With r2SCAN+U, we obtain for Au5VO4 [P-1] a volume of 16 Å³ per atom.
With DFT-r2SCAN, we obtain for MgMn2Pd3 [P4/mmm] a volume of 15 Å³ per atom.
Calculations on La2Rh3C2 [Cm] with DFT-r2SCAN yield a volume of 18 Å³ per atom.
With r2SCAN+U, we obtain for LaGa3O6 [P4_2/nmc] (NM calculation) a volume of 11 Å³ per atom.
Calculations on PtThO [P4/nmm] with DFT-r2SCAN yield a volume of 18 Å³ per atom.
Calculations on Ba4Zn3Fe2Si3O16 [P1] with DFT-r2SCAN yield a volume of 15 Å³ per atom.
Calculations on GaReI6 [P-1] with r2SCAN+rVV10 yield a volume of 38 Å³ per atom.
With DFT-r2SCAN, we obtain for Sr2Y2S5 [P2_1/m] a volume of 26 Å³ per atom.
Calculations on VCu3P2 [P-4m2] with r2SCAN+rVV10 yield a volume of 14 Å³ per atom.
Calculations on Y2MgPdO5 [P2_1] with DFT-r2SCAN yield a volume of 13 Å³ per atom.
With r2SCAN+U, we obtain for LiMnVF7 [Cc] a volume of 14 Å³ per atom.
Calculations on Pt2Ga3Si [Pn-3m] with DFT-r2SCAN yield a volume of 17 Å³ per atom.
Calculations on PaIr3B2 [P4/mmm] with DFT-r2SCAN yield a volume of 15 Å³ per atom.
Calculations on Ba6Hf3TaMoTcO18 [Pm] with DFT-r2SCAN yield a volume of 14 Å³ per atom.
With DFT-r2SCAN, we obtain for In2O [Pbcm] a volume of 22 Å³ per atom.
Calculations on BeGeW2Te6 [P-1] with r2SCAN+rVV10 yield a volume of 27 Å³ per atom.
With DFT-r2SCAN, we obtain for NaBrF2 [R-3m] a volume of 18 Å³ per atom.
With DFT-r2SCAN, we obtain for MoReC [P63mc] a volume of 12 Å³ per atom.
With r2SCAN+U, we obtain for CuSc2GaO6 [Ibca] a volume of 11 Å³ per atom.
With r2SCAN+rVV10, we obtain for Co2NiGa2 [I4/mmm] a volume of 12 Å³ per atom.
With r2SCAN+rVV10, we obtain for AgAsS [Pnma] a volume of 23 Å³ per atom.
With r2SCAN+U, we obtain for Ni2MnGeO6 [P-1] a volume of 10 Å³ per atom.
With r2SCAN+rVV10, we obtain for GeTeS [P-4] a volume of 29 Å³ per atom.
Calculations on Ni5Pt7 [P4/mmm] with DFT-r2SCAN yield a volume of 14 Å³ per atom.